{"formula": "AlAu3Rh2S6", "sg": "C2/m", "xc": "rSCAN", "remark": "doubtful: it includes the strain energy of another functional's geometry", "formation energy per atom [eV per atom]": -0.65}
{"formula": "ordered HgSn2Se2.5Te0.5", "sg": "P3m1", "xc": "GGA-PBEsol", "formation energy per atom [eV per atom]": -0.31}
{"formula": "KRbS", "sg": "P42/mmc", "xc": "DFT-LDA", "remark": "doubtful: it includes the strain energy of another functional's geometry", "formation energy per atom [eV per atom]": -1.13}
{"formula": "F6NO2Ru", "sg": "Cmmm", "xc": "r2SCAN+D3(BJ)", "formation energy per atom [eV per atom]": -1.45}
{"formula": "BaPtSi3", "sg": "I4mm", "xc": "r2SCAN+SOC", "formation energy per atom [eV per atom]": -0.64}
{"formula": "CaYZn4", "sg": "F-43m", "xc": "N12", "formation energy per atom [eV per atom]": -0.26}
{"formula": "ordered NaAl0.5Ga0.5Se2", "sg": "I-42m", "xc": "r2SCAN-L", "formation energy per atom [eV per atom]": -1.05}
{"formula": "ordered Sr0.5Ca1.5SnO4", "sg": "Pm", "xc": "MS0", "formation energy per atom [eV per atom]": -2.64}
{"formula": "NaBeBi", "sg": "P63/mmc", "xc": "r²SCAN", "formation energy per atom [eV per atom]": -0.11}
{"formula": "MnLi5", "sg": "Cmmm", "xc": "r2SCAN+rVV10", "remark": "not the ground state", "formation energy per atom [eV per atom]": 0.12}
{"formula": "Hf2N2Se", "sg": "Immm", "xc": "PET-OMat-S (machine-learned potential)", "formation energy per atom [eV per atom]": -1.68}
{"formula": "BCa2Ir", "sg": "R3m", "xc": "HSE", "remark": "doubtful: it includes the strain energy of another functional's geometry", "formation energy per atom [eV per atom]": -0.39}